Q: What does r2SCAN+rVV10 give for Gd2Ni2Cl [P63/mmc] (temperature: 300) (remark: without scattering by electrons or spins; metallic, and in good metals electrons carry most of the heat; the lattice part leaves out scattering by electrons, so may be too high)?
A: The κL along the highest-κ direction at room temperature (r2SCAN, BTE) is 2.14 W/(m K), the isotope-pure κph at room temperature, averaged over directions (BTE, r2SCAN) is 1.64 W/(m K), the a-axis lattice thermal conductivity at room temperature (r2SCAN, phonon BTE) is 2.14 W/(m K), the BTE-calculated b-direction phonon thermal conductivity κph at room temperature in r2SCAN is 2.14 W/(m K) and the r2SCAN BTE lattice thermal conductivity along c at room temperature is 0.59 W/(m K).

Task: estimate the evGW0 from r2SCAN result for InGaTe3 [Cc].
Answer: Eg^dir (evGW₀) 1.73 eV

Task: estimate the an independent-particle absorption spectrum (r2SCAN, shifted to HSE06's gap) result for Na2ThF6 [P321] (gap: HSE06, wavelength: 150, thickness: 500).
Answer: calculated optical absorption edge minus bandgap 0.16 eV, RI at 150 nm 1.71 and birefringence Δn at 150 nm 0.007

Task: estimate the DFT-r2SCAN result for Fe2Ir [Cmcm].
Answer: enthalpy of formation -0.16 eV per atom